Within RPBE ΔSCF on r2SCAN+rVV10 geometries, a Cl atom (bonded to B; accepting an H bond from O; one of 3 alike) of intact adsorbed BCl3 on fully oxygen-covered TiN(111), with the O adatoms extending the N sublattice and a third of them carrying H (adsorbed at a surface density of 1.08 × 10¹⁴ per cm²) (remark: its lab check passed, but had no case like this; an idealized termination) is found to have a BE(Cl 2p3/2) relative to the Fermi edge with single-line experimental calibration of 199.32 eV.